DFT results

When Ac3O4Br (Cm, no. 8) is calculated with r²SCAN, the density is 7.79 g/cm³, the energy above competing phases is 81 meV/atom and the cohesive energy is 6.32 eV/atom.